Task: estimate the LAK on r2SCAN geometries result for an O atom (bonded to 4 Zn at 1.95 to 1.99 Å) in a-Ga-Zn-O (cation ratio Ga:Zn = 1:5) (defect-free, quenched sample 4) (remark: such values missed their lab check; a learned potential made the glass).
Answer: quadrupole coupling C_Q of ¹⁷O 1.22 MHz

Q: What does LAK on r2SCAN geometries give for an O atom (bonded to 2 Ga and 1 Zn; 3.34 Å from the defect) at an O vacancy (charge +2; the missing O was bonded to 3 Ga; nearest metals Ga at 1.7 Å, Ga at 2.4 Å, Ga at 2.7 Å, Ga at 2.9 Å and Ga at 3.2 Å) in a-Ga-Zn-O (cation ratio Ga:Zn = 5:1) (remark: such values missed their lab check; a learned potential made the glass)?
A: The quadrupole coupling C_Q of ¹⁷O is 4.39 MHz.

Q: What does LAK on r2SCAN geometries give for an O atom (bonded to 3 In; 3.98 Å from the defect) at interstitial H (charge -1; as a hydroxyl; nearest metals Zn at 2.4 Å, In at 2.5 Å, Zn at 2.7 Å, In at 2.8 Å and In at 3.0 Å) in a-InGaZnO (In:Ga:Zn = 4:1:1) (remark: such values missed their lab check; a learned potential made the glass; it may ionize in a larger cell; metals trap two of the electrons, and in HSE06 such forms are almost never as stable as charge +1)?
A: The quadrupole coupling C_Q of ¹⁷O is 4.80 MHz.

Q: What does LAK on r2SCAN geometries give for an O atom (bonded to 1 In and 2 Zn at 1.91 to 2.11 Å) in a-InGaZnO (In:Ga:Zn = 2:1:3) (defect-free, quenched sample 7) (remark: such values missed their lab check; a learned potential made the glass)?
A: The quadrupole coupling C_Q of ¹⁷O is 4.25 MHz.

Q: What does HSE06 on r2SCAN geometries give for an O atom (bonded to 1 In and 2 Ga; 2.73 Å from the defect) at interstitial H (charge -1; as a hydroxyl; nearest metals Ga at 2.4 Å, Zn at 2.6 Å, In at 3.0 Å, Ga at 3.1 Å and Ga at 3.5 Å) in a-InGaZnO (In:Ga:Zn = 1:2:1) (remark: such values missed their lab check; a learned potential made the glass; it may ionize in a larger cell; metals trap two of the electrons, and in HSE06 such forms are almost never as stable as charge +1)?
A: The quadrupole coupling C_Q of ¹⁷O is 5.83 MHz.

Q: What does r2SCAN give for an O atom (bonded to 2 In and 1 Zn; 2.85 Å from the defect) at an O vacancy (charge +2; the missing O was bonded to 3 In and 1 Zn; nearest metals Zn at 2.1 Å, In at 2.4 Å, In at 2.5 Å, In at 3.0 Å and Zn at 3.7 Å) in a-In-Zn-O (cation ratio In:Zn = 2:1) (remark: such values missed their lab check; a learned potential made the glass; includes a lasting rearrangement of the glass)?
A: The quadrupole coupling C_Q of ¹⁷O is 5.91 MHz and the field-gradient asymmetry η is 0.65.

Q: What does LAK on r2SCAN geometries give for an O atom (bonded to 3 Ga at 1.85 to 1.91 Å) in a-InGaZnO (In:Ga:Zn = 2:3:1) (defect-free, quenched sample 5) (remark: such values missed their lab check; a learned potential made the glass)?
A: The quadrupole coupling C_Q of ¹⁷O is 4.46 MHz.

Task: estimate the r2SCAN result for an O atom (bonded to 1 In and 2 Ga; 3.45 Å from the defect) at interstitial H (charge +1; as a hydroxyl; nearest metals In at 2.5 Å, Ga at 2.7 Å, In at 2.7 Å, In at 2.8 Å and Ga at 2.9 Å) in a-In-Ga-O (cation ratio In:Ga = 1:1) (remark: such values missed their lab check; a learned potential made the glass).
Answer: quadrupole coupling C_Q of ¹⁷O 4.52 MHz and field-gradient asymmetry η 0.52